First-principles data

* SrRh2SiGe [No. 107]: HSE06 (remark: without LO-TO splitting) highest optical phonon frequency at Γ 352 cm^-1
* EuZnIn [Imm2]: PBEsol length of lattice vector a 4.741 Å, length of lattice vector b 7.498 Å, lattice parameter c 8.037 Å, density ρ 7.723 g/cm^3, ⟨dNN⟩ 2.903 Å, shortest In–X distance (X in the first shell) 2.738 Å
* C4H5NO4S [No. 2], (100) in-plane biaxial strain of -1%: HISS theoretical lowest direct bandgap 5.460 eV
* Sn4Ge7C5 [Pm]: HSE06 average DOS within approximately ±0.4 eV of the Fermi level 0.201 states/eV per atom
* LiPt4PdSb (lithium platinum palladium antimonide) [No. 123]: PBEsol average DOS within approximately ±0.2 eV of the Fermi level 0.620 states/eV per atom
* InGaCuO4 (indium gallium copper oxide) [No. 160]: LDA average DOS within approximately ±0.2 eV of the Fermi level 0.268 states/eV per atom, spin polarization ratio near the Fermi energy -95.37 %, maximum spin magnetic moment on a single atom 0.596 Bohr magnetons
* Mg2ZrMnN4 (magnesium zirconium manganese nitride) [No. 10]: r2SCAN average nearest-neighbor distance at the 6-coordinate Mn site 2.094 Å
* HfTiVTe6 (hafnium titanium vanadium telluride) [No. 156], (0001) in-plane biaxial strain of -0.8%: rev-vdW-DF2 average DOS within approximately ±0.2 eV of the Fermi level 0.568 states/eV per atom, spin polarization ratio near the Fermi energy 35.73 %, maximum spin magnetic moment on a single atom 1.303 Bohr magnetons, total energy per atom referenced to zero strain 0.944 meV atom⁻¹, mean in-plane stress σ∥ (positive = tensile) -0.738 GPa
* Sn3GeSi8 [No. 8]: LDA average DOS within approximately ±0.4 eV of the Fermi level 0.115 states/eV per atom
* VCoNi2Si8 (vanadium cobalt nickel silicide) [No. 166], 6 GPa: HSE06 theoretical band gap 0.00 eV
* ZnMn2TiO6 (zinc manganese titanium oxide) [No. 146], under biaxial strain of +1.5% in the (0001) plane, other dimensions fixed: rMS-RPBEl net spin moment 0.20 μ_B/atom
* RbRhSe2 [R-3m]: PET-OMat-S (machine-learned potential) bulk modulus B0 50 GPa
* AgGaS2 [R3m]: HSE06 theoretical lowest direct bandgap 1.887 eV, direction-averaged hole mass mh (harmonic mean) 0.576 m₀, median ħω of optical transitions 6.152 eV [observed: AgGaS2 (I-42d): band gap = 2.62 eV (298 K)]
* SrCuOF [P4/nmm]: HSE06 electron effective mass 0.51 m₀
* SnPd3Te6 (tin palladium telluride) [No. 160]: r2SCAN average DOS within approximately ±0.2 eV of the Fermi level 0.461 states/eV per atom
* CoZr4N5 (cobalt zirconium nitride) [No. 87], ↑↓↑↓ spin stacking of (001) planes: r2SCAN density ρ 7.018 g/cm^3, ⟨dNN⟩ 2.234 Å
* palmierite-type Ba3Nb2O8: revTPSS (remark: doubtful) direction-averaged hole mass mh (harmonic mean) 3.551 m₀
* He [No. 194], 1.5 GPa: PET-OMat-S+D3(BJ) (machine-learned potential) elastic tensor component C11 31.03 GPa, elastic tensor component C12 46.70 GPa, elastic tensor component C13 7.64 GPa, elastic tensor component C33 40.88 GPa, elastic tensor component C44 2.86 GPa
* thortveitite-type In2Si2O7, 3 GPa: PBEsol (remark: doubtful) direction-averaged hole mass mh (harmonic mean) 1.977 m₀
* wolframite InTaO4 [No. 13]: mBEEF direction-averaged hole mass mh (harmonic mean) 2.085 m₀, median ħω of optical transitions 8.164 eV
* C4H4TlI3N2 [No. 2]: HSE06+D3(BJ) theoretical band gap 2.91 eV
* WGe4C5 [No. 160]: PET-OMAD-S (machine-learned potential) elastic tensor component C44 85.57 GPa, ν_VRH 0.256, vL (polycrystal) 6.762 km/s, aggregate shear-wave velocity VS 3.870 km/s, elastic Debye temperature θD 557.9 K
* ordered In0.25Ga0.75Sb0.75As0.25 [No. 160], -3% uniaxial deformation along [11-20], cell otherwise fixed: r2SCAN ⟨dNN⟩ 2.574 Å, shortest Ga–X distance (X in the first shell) 2.443 Å, first-shell Ga bond distance (max.) 2.640 Å
* TiS (titanium sulfide) [No. 109]: PBEsol elastic tensor component C44 108.4 GPa, ν_VRH 0.214, vL (polycrystal) 8.188 km/s, aggregate shear-wave velocity VS 4.941 km/s, elastic Debye temperature θD 669.8 K
* Pb3SnMgTe5 (lead tin magnesium telluride) [No. 160], under uniaxial strain of -3% in the [11-20] direction: r2SCAN average volume per atom 32.9 Å³ per atom
* Mn2B (manganese boride) [No. 70], under biaxial strain of +3% in the (100) plane, other dimensions fixed: PBEsol average DOS within approximately ±0.4 eV of the Fermi level 1.109 states/eV per atom, total energy per atom referenced to zero strain 36.45 meV atom⁻¹, mean in-plane stress σ∥ (positive = tensile) 21.25 GPa
* Ta-Cr-Pt compound TaCrPt6 [No. 187]: r2SCAN (remark: doubtful: two programs disagree under PBEsol) ΔEf -0.52 eV/atom
* Sr2CuP2O8 [No. 12]: HSE06 maximum spin magnetic moment on a single atom 0.725 Bohr magnetons, median ħω of optical transitions 13.90 eV
* NaFeAlH6 (sodium iron aluminum hydride) [No. 149], (0001) in-plane biaxial strain of +0.75%: TASK electron effective mass 1.13 m₀
* 4Hc-TaSe2, (0001) in-plane biaxial strain of -0.5%: r2SCAN+D3(BJ) length of lattice vector a 3.433 Å, lattice parameter c 25.71 Å, density ρ 8.578 g/cm^3, ⟨dNN⟩ 2.589 Å, shortest Ta–X distance (X in the first shell) 2.587 Å, first-shell Ta bond distance (max.) 2.592 Å [observed: unstrained TaSe2 (4Hc, P63mc): a = 3.436, c = 25.532 Å; unstrained TaSe2 (α): density = 8.6 g/cm³]
* LaCoPtSi2 [P4/nmm], on the lattice of LaIrPtSi2: vdW-DF2 net spin moment 0.11 μ_B/atom
* Sc3CdIr4Rh4Al4 [No. 215]: SevenNet-0 (machine-learned potential) vL (polycrystal) 4.474 km/s, aggregate shear-wave velocity VS 1.461 km/s, elastic Debye temperature θD 199.6 K